First-principles data

## CsCl-type RuSi
r2SCAN meta-GGA results
modulus of rigidity: 122 GPa
tensile modulus: 321 GPa

## ordered AgInTe1.5S0.5 (C2, no. 5), temperature: 300
DFT (PBEsol) results
largest eigenvalue of the κl tensor at 300 K (Peierls–Boltzmann equation, DFT-PBEsol): 1.61 W m⁻¹ K⁻¹
PBEsol-BTE mean phonon thermal conductivity at 300 K neglecting phonon-isotope scattering: 1.50 W m⁻¹ K⁻¹
proportion of heat-carrying phonon scattering caused by 4-phonon interactions at 300 K (Peierls-Boltzmann equation, DFT-PBEsol): 25.1 %
MFP above which phonons contribute half of κL at 300 K from the Boltzmann transport equation with PBEsol: 80.2 nm
κL along a at 300 K (PBEsol, phonon BTE): 1.60 W m⁻¹ K⁻¹
lattice thermal conductivity along the b axis at 300 K from the Boltzmann transport equation with PBEsol: 1.57 W m⁻¹ K⁻¹